Computed values

HSE06-D3//r²SCAN+rVV10 gives NO adsorbed on bare β-Ga2O3(010) (coverage 0.73 per nm², intact) (remark: not checked against measurements; the surface is metastable, as it has a lower form; a bond of the surface opens) an adsorbate binding energy Eb (more negative = stronger binding) of -0.76 eV.
ωB97M-V//r²SCAN+rVV10 gives tBuNH2 adsorbed on α-quartz SiO2(0001) with 9.7 geminal silanols per nm² (adsorbed without dissociation, 0.70/nm²) (remark: the same calculation in r2SCAN+rVV10 missed its lab check) an adsorbate binding energy Eb (more negative = stronger binding) of -0.70 eV.
r²SCAN+rVV10 gives CF2 on a Ge(100)-(2×1) slab whose dimer atoms each carry one Cl (adsorbed without dissociation, 0.78/nm²) (remark: not checked against measurements; distant slab atoms move, so it may depend on the cell's size; at best metastable, as a reacted form is lower in r2SCAN+rVV10; a bond of the surface opens) an adsorbate binding energy Eb (more negative = stronger binding) of -0.64 eV.
ωB97M-V//r²SCAN+rVV10 gives WF6 on the OH/H-terminated Si0.5Ge0.5(100) surface (OH on each dimer's Si, H on its Ge, on alternate sides of the row) (adsorbed without dissociation, 0.82/nm²) (remark: not checked against measurements; one random arrangement of the alloy) an adsorbate binding energy Eb (more negative = stronger binding) of -0.65 eV.
rev-vdW-DF2//r²SCAN+rVV10 gives GeH4 adsorbed on fluorinated α-Al2O3(0001), with 15.3 bridging F per nm² (coverage 0.73 per nm², intact) (remark: not checked against measurements) an adsorbate binding energy Eb (more negative = stronger binding) of -0.15 eV.
RPBE-D3//r²SCAN+rVV10 predicts that H2 on am-InGaZnO4 with a surface OH concentration of 6.9×10¹⁴ cm⁻² (adsorbed without dissociation, 0.86/nm²) (remark: not checked against measurements; one small patch, and a learned potential made the glass; the surface is metastable, as it has a lower form) has an adsorbate binding energy Eb (more negative = stronger binding) of -0.14 eV.
r²SCAN+rVV10 predicts that adsorption system of N2O on hydroxylated TiO2(001) (anatase), 4.7 terminal OH nm^-2 (adsorbed without dissociation, 0.78/nm²) (remark: not checked against measurements; the real surface's reconstruction is left out) has an adsorbate binding energy Eb (more negative = stronger binding) of -0.37 eV.
rev-vdW-DF2//r²SCAN+rVV10 predicts that GaEt3 adsorbed on bare bixbyite Y2O3(111) (coverage 0.52 per nm², intact) (remark: not checked against measurements) has an adsorbate binding energy Eb (more negative = stronger binding) of -2.07 eV.
rev-vdW-DF2 predicts that MoOCl4 adsorbed on the Mo(110) surface precovered with 14.3 × 10^14 Zn atoms/cm² (1.12 nm² surface supercell) (remark: this method missed its lab check on clean surfaces) has an adsorption energy ΔE_ads (exothermic negative) of -2.48 eV.
CCSD(T)-corrected RPA+rSE//r²SCAN+rVV10 predicts that EtSH adsorbed on Si(100)-(2×1), with one Cl on each dimer atom (adsorbed without dissociation, 0.85/nm²) (remark: not checked against measurements) has an adsorbate binding energy Eb (more negative = stronger binding) of -0.27 eV.
optB88-vdW//rev-vdW-DF2 predicts that atomic Cl adsorbed on Si-terminated MnP-type RhSi(011) (axes b < a < c) (remark: the same calculation in rev-vdW-DF2 missed its lab check) has an adsorption energy ΔE_ads (exothermic negative) of -3.63 eV and a formation energy relative to HCl(g) and H2(g) of -1.43 eV.
optB88-vdW//rev-vdW-DF2 gives HCl* on Si-terminated NiSi2(111) (remark: the same calculation in rev-vdW-DF2 missed its lab check) an adsorption energy ΔE_ads (exothermic negative) of -0.23 eV.
rev-vdW-DF2 gives Sc(N(CH3)2)3 adsorbed on Sc/Si-terminated ScSi(010) (axes c < a < b) (remark: this method missed its lab check; the program warned about an electronic state) an adsorption energy ΔE_ads (exothermic negative) of -3.82 eV and a formation energy (reference phases: Sc(s), CH4(g), NH3(g), H2(g)) of 0.96 eV.
rev-vdW-DF2 predicts that H2 adsorbed on Rh(111) precovered with 7.9 O per nm² (1.01 nm² cell) (remark: this method missed its lab check on clean surfaces) has an adsorption energy ΔE_ads (exothermic negative) of -0.07 eV.
ωB97M-V//r²SCAN+rVV10 gives adsorbed Cr(CO)6 on an unsupported MoS2 monolayer (adsorbed without dissociation, 0.72/nm²) (remark: not checked against measurements) an adsorbate binding energy Eb (more negative = stronger binding) of -0.42 eV.
r²SCAN+rVV10//rev-vdW-DF2 predicts that Hacac adsorbed on Si-terminated CoSi2(111) (Hacac: acetylacetone (enol)) (remark: the same calculation in rev-vdW-DF2 missed its lab check) has an adsorption energy ΔE_ads (exothermic negative) of -1.16 eV and a formation energy (gas-phase references: CH4, H2O, H2) of 4.86 eV.
rev-vdW-DF2 predicts that CNMe adsorbed on bare Cu(111) (coverage 1.14 per nm², intact) (remark: the same calculation in r2SCAN+rVV10 missed its lab check) has an adsorbate binding energy Eb (more negative = stronger binding) of -1.26 eV.
RPA+rSE@PBEsol//r²SCAN+rVV10 gives RuO4 adsorbed on fluorinated monoclinic HfO2(001) with 7.6 bridging F per nm² (adsorbed without dissociation, 0.95/nm²) (remark: not checked against measurements; one of several forms of this termination; the surface is metastable, as it has a lower form) an adsorbate binding energy Eb (more negative = stronger binding) of -0.88 eV.
rev-vdW-DF2 predicts that H2 adsorbed on the Ru(0001) surface precovered with 13.8 × 10^14 H atoms/cm² (1.02 nm² surface supercell) (remark: this method missed its lab check on clean surfaces) has an adsorption energy ΔE_ads (exothermic negative) of -0.23 eV.
r²SCAN+rVV10 predicts that TiCl4 adsorbed on AlN(0001), with NH2 on three in four of the top Al atoms and NH3 on the rest (coverage 1.00 per nm², intact) (remark: not checked against measurements; the slab has an unscreened polarization field) has an adsorbate binding energy Eb (more negative = stronger binding) of -0.46 eV.
r²SCAN+rVV10//rev-vdW-DF2 gives N2(ads) on RhAl(110) with Al/Rh termination (remark: the same calculation in rev-vdW-DF2 missed its lab check) an adsorption energy ΔE_ads (exothermic negative) of -0.65 eV and a formation energy relative to NH3(g) and H2(g) of 1.34 eV.
optB88-vdW//rev-vdW-DF2 gives AlCpCl2 adsorbed on Al/Sc-terminated Al3Sc(111) (remark: the same calculation in rev-vdW-DF2 missed its lab check; some starts fell apart, so it may be short-lived) an adsorption energy ΔE_ads (exothermic negative) of -2.04 eV and a formation energy (reference phases: Al(s), CH4(g), HCl(g), H2(g)) of 1.39 eV.
r²SCAN+rVV10 predicts that acetone adsorbed on bare Cu2O(111) (coverage 0.81 per nm², intact) has an adsorbate binding energy Eb (more negative = stronger binding) of -1.31 eV.
ωB97M-V//r²SCAN+rVV10 gives H2O adsorbed on the clean m-ZrO2(001) surface (adsorbed without dissociation, 0.93/nm²) (remark: the surface is metastable, as it has a lower form; at best metastable, as a reacted form is lower in r2SCAN+rVV10) an adsorbate binding energy Eb (more negative = stronger binding) of -1.53 eV.
optB88-vdW//rev-vdW-DF2 predicts that CH3Br adsorbed on Si-terminated hexagonal MoSi2(10-11) (remark: the same calculation in rev-vdW-DF2 missed its lab check) has an adsorption energy ΔE_ads (exothermic negative) of -0.46 eV and a formation energy (gas-phase references: CH4, HBr, H2) of 0.27 eV.
vdW-DF2 predicts that BCl3/O-terminated TiN(111), O filling the next N layer, one in three O bearing H (adsorbed without dissociation, 1.08/nm²) (remark: not checked against measurements; an idealized termination) has an adsorbate binding energy Eb (more negative = stronger binding) of -0.81 eV.
rev-vdW-DF2 gives SiH4 on bare NiSi(010), Miller indices referred to the Pnma cell with b as the short axis (adsorbed without dissociation, 0.89/nm²) (remark: not checked against measurements; the thin slab distorts; the surface is metastable, as it has a lower form; at best metastable, as a reacted form is lower in r2SCAN+rVV10) an adsorbate binding energy Eb (more negative = stronger binding) of -0.80 eV.
HSE06-D3//r²SCAN+rVV10 predicts that HfCp2Me2 adsorbed on 4H-SiC(0001), with one OH on each top Si atom (adsorbed without dissociation, 1.02/nm²) (remark: not checked against measurements; an idealized termination) has an adsorbate binding energy Eb (more negative = stronger binding) of -0.69 eV.
rev-vdW-DF2//r²SCAN+rVV10 predicts that atomic Cl adsorbed on GaN(0001), with three F for every four top Ga atoms (areal density of adsorbates: 0.95 nm⁻²) (remark: not checked against measurements; a self-trapped state could be lower; the gap nearly closes, so it's sensitive to the cell and method; the slab has an unscreened polarization field; a bond of the surface opens) has an adsorbate binding energy Eb (more negative = stronger binding) of -1.88 eV and an adsorption energy with respect to 1/2 Cl2(g) of -0.47 eV.
r²SCAN+rVV10//rev-vdW-DF2 gives CH3I adsorbed on Si-terminated IrSi(011) (axes b < a < c) (remark: the same calculation in rev-vdW-DF2 missed its lab check) an adsorption energy ΔE_ads (exothermic negative) of -0.71 eV and a formation energy (gas-phase references: CH4, HI, H2) of 0.02 eV.
r²SCAN+rVV10//rev-vdW-DF2 gives the CH(CH3)CH2CH2CH2CH2 ring adsorbed on Pt(111) (remark: the same calculation in rev-vdW-DF2 missed its lab check) an adsorption energy ΔE_ads (exothermic negative) of -0.98 eV and a formation energy relative to CH4(g) and H2(g) of 3.58 eV.
RPBE//rev-vdW-DF2 predicts that AlH2Cl adsorbed on the Al-terminated θ-CuAl2(001) surface (remark: the same calculation in rev-vdW-DF2 missed its lab check) has an adsorption energy ΔE_ads (exothermic negative) of -1.30 eV and an E_form (ref. Al(s), HCl(g), H2(g)) of -1.51 eV.